DFT results

compound  functional  remark  refractive index n at λ = 633 nm
Zn/Si-doped In2O3 glass (12 cation % Zn and 6 cation % Si)  r²SCAN with HSE06's shift  a learned potential made the glass  2.091
Si0.612C0.388:H glass (33 at.% H, ρ = 2.101 g/cm³)  r²SCAN with HSE06's shift  a learned potential made the glass; this method failed a lab check: refractive index  2.544
IGO glass (In:Ga = 76:24)  r²SCAN with HSE06's shift  a learned potential made the glass  2.093
amorphous Si56N44 at 2.608 g/cm³  r²SCAN with HSE06's shift  a learned potential made the glass; this method failed a lab check: refractive index  2.747